Simulation summary

When one Cl2 molecule in phosphosilicate glass with one P to eight Si (modelled as Si32P4O74) is calculated with r²SCAN on r²SCAN+rVV10 geometries (remark: not checked against measurements; the glass is a bond-switching model; in some cells what the saddle joins is unconfirmed, or the top is approximate, as no saddle converged, or the gas only turns or shifts at the saddle), the 5-cell median of the bottleneck energy on the easiest permeation path through the glass, relative to the permeant in vacuum is 1.94 eV and the median diffusion barrier over 5 cells (highest point on the lowest-barrier path through the glass, relative to the lowest-energy site) is 1.65 eV.